Al(iPr-amd)(C2H5) adsorbed on Al/Cu-terminated η2-CuAl(001) (axes b < c < a), iPr-amd: N,N'-diisopropylacetamidinate by rev-vdW-DF2 -> minimum adsorbate–surface Al–Cu distance 2.40 Å, nearest-neighbor distance from adsorbate Al to surface Al 2.88 Å, minimum adsorbate–surface C–Al distance 2.10 Å, minimum adsorbate–surface N–Al distance 2.01 Å, longest intra-adsorbate Al-C bond length 2.53 Å, maximum C-C bond length within the adsorbate 1.54 Å
Al(acac)I adsorbed on Al/Cu-terminated θ-CuAl2(101), acac: acetylacetonate by rev-vdW-DF2 -> minimum adsorbate–surface Al–Cu distance 2.37 Å, nearest-neighbor distance from adsorbate Al to surface Al 2.94 Å, minimum adsorbate–surface O–Al distance 1.93 Å, minimum adsorbate–surface C–Al distance 2.11 Å, maximum C-C bond length within the adsorbate 1.52 Å, longest intra-adsorbate Al-O bond length 1.85 Å